* BaSr2Mg2As4 [C2/m]: rev-vdW-DF2 formation energy -0.98 eV/atom